DFT results

compound, system, theory, remark, "G(INT3, adduct) − G(separated reactants) at 25 °C [kJ mol⁻¹]", "ΔG‡ of TS4 measured from the separated reactants (Ge–O bond-forming step, 25 °C) [kJ mol⁻¹]", Gibbs free energy change from the separated reactants to the fourth intermediate (an adduct) at 25 °C [kJ mol⁻¹], Gibbs energy change from the separated reactants to the fifth intermediate (adduct) at 25 °C [kJ mol⁻¹], Gibbs free energy of intermediate 6 (adduct) relative to the separated reactants at 25 °C [kJ mol⁻¹], "Gibbs energy of the seventh transition state relative to the separated reactants (Ge-O breaks, 25 °C) [kJ/mol]"
splitting of GeCl3-OGeH3 (GeO2 model cluster) at the Ge–O bond by H2O2 (its O–O bond remaining unbroken) under aqueous conditions, "3 additional explicit H₂O, etchant at 1 mol L⁻¹, associative reaction path", r2SCAN-D4/SMD//B3LYP-D4, this method missed its lab check, 32.0, 41.3, 27.7, 37.7, 22.2, 42.7